* Ta$_2$VO$_6$ in C2/m, #12: r²SCAN+U elastic tensor component C$_{11}$ 202 GPa, elastic tensor component C$_{12}$ 82.3 GPa, elastic tensor component C$_{13}$ 88.9 GPa, elastic tensor component C$_{22}$ 304 GPa, elastic tensor component C$_{23}$ 53.2 GPa, elastic tensor component C$_{33}$ 171 GPa
* ScPd$_6$Ga in Cmmm, #65: r2SCAN elastic tensor component C$_{44}$ 71.9 GPa, elastic tensor component C$_{55}$ 95.2 GPa, elastic tensor component C$_{66}$ 77.9 GPa
* Zr2NbMn9 in R-3m: r2SCAN elastic tensor component C$_{11}$ 175 GPa, elastic tensor component C$_{12}$ 28.8 GPa, elastic tensor component C$_{13}$ 39.8 GPa, elastic tensor component C$_{33}$ 185 GPa, elastic tensor component C$_{44}$ 62.9 GPa, elastic tensor component C$_{14}$ 2.7 GPa
* Ca7In3N2 in Cmmm: r2SCAN elastic tensor component C$_{11}$ 94.4 GPa, elastic tensor component C$_{12}$ 24.0 GPa, elastic tensor component C$_{13}$ 32.5 GPa, elastic tensor component C$_{22}$ 70.6 GPa, elastic tensor component C$_{23}$ 38.4 GPa, elastic tensor component C$_{33}$ 81.1 GPa
* MgTi$_2$O$_2$(PO$_4$)$_2$ in P2$_1$/c, #14: r2SCAN elastic tensor component C$_{11}$ 250 GPa, elastic tensor component C$_{12}$ 83.6 GPa, elastic tensor component C$_{13}$ 88.5 GPa, elastic tensor component C$_{22}$ 161 GPa, elastic tensor component C$_{23}$ 73.9 GPa, elastic tensor component C$_{33}$ 170 GPa
* CrW2TeO12 in P1: r2SCAN elastic tensor component C$_{45}$ 0.7 GPa, elastic tensor component C$_{46}$ -2.2 GPa, elastic tensor component C$_{56}$ 10.6 GPa
* Sc$_4$Sn$_3$ in I$\bar{4}$3d, #220: r2SCAN elastic tensor component C$_{11}$ 148 GPa, elastic tensor component C$_{12}$ 37.1 GPa, elastic tensor component C$_{44}$ 35.9 GPa
* HfTiSnO$_6$ in P4$_2$nm, #102: r2SCAN elastic tensor component C$_{11}$ 279 GPa, elastic tensor component C$_{12}$ 189 GPa, elastic tensor component C$_{13}$ 157 GPa, elastic tensor component C$_{33}$ 459 GPa, elastic tensor component C$_{44}$ 107 GPa, elastic tensor component C$_{66}$ 218 GPa
* platinum rhodium selenide PtRhSe₄ in P2/m: r²SCAN+rVV10 elastic tensor component C$_{46}$ 8.8 GPa
* Ti$_2$TaRu$_3$ in P4/mmm, #123: r2SCAN elastic tensor component C$_{11}$ 412 GPa, elastic tensor component C$_{12}$ 143 GPa, elastic tensor component C$_{13}$ 160 GPa, elastic tensor component C$_{33}$ 423 GPa, elastic tensor component C$_{44}$ 94.9 GPa, elastic tensor component C$_{66}$ 98.6 GPa
* Ni3Sn2Se2 in R-3m: r2SCAN elastic tensor component C$_{11}$ 106 GPa, elastic tensor component C$_{12}$ 50.4 GPa, elastic tensor component C$_{13}$ 59.5 GPa, elastic tensor component C$_{33}$ 153 GPa, elastic tensor component C$_{44}$ 44.8 GPa, elastic tensor component C$_{14}$ -8.1 GPa
* MgRuRhSi in F$\bar{4}$3m, #216: r2SCAN elastic tensor component C$_{11}$ 386 GPa, elastic tensor component C$_{12}$ 120 GPa, elastic tensor component C$_{44}$ 94.5 GPa
* YIr2B2C in I4/mmm: r2SCAN elastic tensor component C$_{11}$ 349 GPa, elastic tensor component C$_{12}$ 194 GPa, elastic tensor component C$_{13}$ 188 GPa, elastic tensor component C$_{33}$ 339 GPa, elastic tensor component C$_{44}$ 39.3 GPa, elastic tensor component C$_{66}$ 171 GPa
* Y2CoRuAl in Imm2: r2SCAN elastic tensor component C$_{44}$ 25.0 GPa, elastic tensor component C$_{55}$ 44.9 GPa, elastic tensor component C$_{66}$ 42.2 GPa
* SrCaMg$_2$Si$_2$ in P$\bar{3}$m1, #164: r2SCAN elastic tensor component C$_{11}$ 112 GPa, elastic tensor component C$_{12}$ 28.8 GPa, elastic tensor component C$_{13}$ 27.7 GPa, elastic tensor component C$_{33}$ 47.0 GPa, elastic tensor component C$_{44}$ 38.9 GPa, elastic tensor component C$_{14}$ 1.5 GPa
* Sr2Ag3 in Cmcm: r2SCAN elastic tensor component C$_{11}$ 40.6 GPa, elastic tensor component C$_{12}$ 24.5 GPa, elastic tensor component C$_{13}$ 26.7 GPa, elastic tensor component C$_{22}$ 54.3 GPa, elastic tensor component C$_{23}$ 34.1 GPa, elastic tensor component C$_{33}$ 60.8 GPa